trigonal Co2PtSb6 (No. 162) / DFT (r2SCAN) / magnitude of the Sb quadrupole coupling constant 300 MHz / highest Sb NQR frequency 86.1 MHz